First-principles data

At the DFT (PBEsol) level, TiRuAl2 [P-6m2] shows a formation energy from the elements of -0.36 eV/atom.
According to rVV10, Ti2PtS4Se2 [P3m1] has a formation energy from the elements of -1.02 eV/atom.